At the an independent-particle absorption spectrum (r²SCAN, shifted to HSE06's gap) level, clinokurchatovite MgCaB2O5 (gap: HSE06, wavelength: 589, thickness: 500) shows a calculated height of the onset of absorption above the band gap of 0.53 eV, a refractive index at 589 nm of 1.67 and a birefringence at 589 nm of 0.042. At the Boltzmann equation in r²SCAN level, LaRbS2 (R-3m) shows a share of the lattice thermal conductivity that is tunnelling between modes at 300 K by the Boltzmann equation in r2SCAN of 2.29 %, a ratio of the best direction's lattice thermal conductivity to the worst's at 300 K by the Boltzmann equation in r2SCAN of 1.81, a lattice thermal conductivity in r2SCAN at 300 K in the worst direction of 2.01 W/(m K), a mean width of the phonons, as a share of their frequency, at 300 K by the Boltzmann equation in r2SCAN of 2.27 % and a mean lattice thermal conductivity at 300 K by the Boltzmann equation in r2SCAN of 3.09 W/(m K). According to phonons alone in r²SCAN, at 300 K, PdBaGe2 (Pmmn) has a mean free path of electrons at 300 K in r2SCAN, with any correction for spin-orbit coupling of 7.7 nm and a phonon-limited resistivity at 300 K of 29.73 μΩ cm. According to r²SCAN with the coupling to phonons, Ni4CuAl3 (Cmmm) (spin-orbit: if heavy) has a Sommerfeld coefficient γ in r2SCAN, with any correction for spin-orbit coupling of 13.01 mJ/(mol K²). At the r2SCAN level, IrZrGe (Pnma) (wavelength: 633, thickness: 10) shows a least plasma energy over polarisations of 2.60 eV, a ratio of the second-greatest to the greatest of the three principal plasma energies of 0.81, a reflectance at 633 nm of 52 %, a plasmonic quality −ε1/ε2 at 633 nm of 0.00, a lightness L* of 75 and a redness a* of 2. At the r²SCAN+U level, Fe9O10 (P-1) (gap: own, wavelength: 700, thickness: 200) shows a calculated height of the onset of absorption above the band gap of 0.13 eV, a refractive index at 700 nm of 2.28 and a birefringence at 700 nm of 0.127. According to r2SCAN, Mo2ZrN (P4/nmm) has a root-mean-square Fermi velocity of 4.31 10⁵ m/s, a plasma frequency along a of 4.70 eV, a plasma frequency along b of 4.70 eV and a plasma frequency along c of 2.74 eV. At the r2SCAN level, Cu2PbO2 (C2/c) (carriers: electrons, per-atom: 0.02) shows a superconducting temperature with 0.02 electrons per atom in r2SCAN of 0.0 K, a superconducting temperature by anisotropic theory with 0.02 electrons per atom in r2SCAN of 0.0 K, an electron-phonon coupling λ with 0.02 electrons per atom in r2SCAN of 0.30 and a logarithmic mean energy of the phonons that couple with 0.02 electrons per atom in r2SCAN of 12.2 meV. According to r2SCAN, BiNa3O4 (P2/c) has a magnetic moment of 0.00 μB per atom. According to r2SCAN, the (110) facet of AlMnSi (I4mm) (spin-restricted) has a surface energy of 2.15 J/m². At the r²SCAN, with independent particles level, VCr (Pm-3m) (gap: HSE06, wavelength: 248, period: 100, width: 30, height: 150) shows a film's refractive index n at 248 nm of 1.21 and a film's extinction coefficient k at 248 nm of 3.93. At the r²SCAN+rVV10 level, Cd2CaS3 (Imm2) shows a calculated band gap of 2.34 eV. According to G0W0@r²SCAN, with spin-orbit coupling where it matters, at 300 K, ScBiO3 (C2/c) has a density-of-states mass of the holes by G0W0 of 4.74 mₑ. At the DD-r²SCANH with spin-orbit coupling level, In2O5P (P-1) shows an excess of the least direct gap over the band gap by DD-r2SCANH of 0.24 eV. According to Boltzmann transport at a constant relaxation time (r²SCAN's bands fitted to HSE06's, with spin-orbit coupling), HgCu2SiS4 (I-42m) (temperature: 600, bands: hse06, doping: 19) has a Seebeck coefficient with 10¹⁹ electrons per cm³ at 600 K from the bands alone of -208 μV/K, a conductivity mass with 10¹⁹ electrons per cm³ at 600 K of 0.26 mₑ, a complexity factor with 10¹⁹ electrons per cm³ at 600 K of 0.9, a peak power factor with electrons at 600 K for 10 fs of 5.5 μW/(cm K²), a peak power factor with electrons at 600 K for 10 fs along the best axis of 6.8 μW/(cm K²) and a ratio of the best axis's peak power factor with electrons at 600 K to the worst axis's at that doping of 2.4. At the Meep, on r²SCAN level, Sc3SiTe2 (C2/m) shows a wire-grid extinction ratio at 365 nm of 23.2 dB and a wire-grid transmittance at 365 nm of 67 %.